Calculated properties

1. RbGaPH [P3m1]: PBEsol orientationally averaged effective hole mass (harmonic average) 0.587 m₀, Hill shear modulus 25.57 GPa, Young's modulus (Voigt–Reuss–Hill average) 62.89 GPa, stiffness matrix element C11 98.19 GPa, stiffness matrix element C12 26.02 GPa
2. Ba2Cu3O4Br2 [Fmmm], Ga_{Cu} defect (site 1 of 2), sublattice concentration 1/9: PBEsol length of lattice vector a 7.810 Å, lattice constant b 7.823 Å, c lattice constant 14.54 Å, average distance from the dopant site to its 4 nearest neighbors 1.884 Å, ΔV_atom/V_atom 0.279 %